compound, space group, functional, density of states within about 0.2 eV of the Fermi energy [states/eV per atom]
ScTiPd, P-62m, HSE06 hybrid DFT, 0.531